{"compound": "Sc₂Ti₂GaGe", "space_group": "P4mm", "system": "1 + 1 superlattice", "method": "r2SCAN", "formation energy [eV atom⁻¹]": -0.7}
{"compound": "WCr5", "space_group": "Cmmm", "method": "BEEF-vdW", "remark": "doubtful: it includes the strain energy of another functional's geometry", "formation energy [eV atom⁻¹]": 0.1}
{"compound": "Lu₂TaNbO₈", "space_group": "C2", "system": "1 + 1 superlattice", "method": "PBEsol", "formation energy [eV atom⁻¹]": -3.2}
{"compound": "HfRh₂As₂", "space_group": "P3̄m1", "method": "r2SCAN", "formation energy [eV atom⁻¹]": -0.7}
{"compound": "Ru₂BC", "space_group": "P6̄m2", "system": "4 + 4 superlattice", "method": "PBEsol", "formation energy [eV atom⁻¹]": 0.1}
{"compound": "RhCu₄", "space_group": "I4/m", "method": "PBEsol", "formation energy [eV atom⁻¹]": 0.0}
{"compound": "ZrTiTa₂V₄Ge₄", "space_group": "Pmm2", "system": "2 + 2 superlattice", "method": "PBEsol", "formation energy [eV atom⁻¹]": -0.6}
{"compound": "HfTiGe", "space_group": "P4/nmm", "method": "PBEsol", "formation energy [eV atom⁻¹]": -0.7}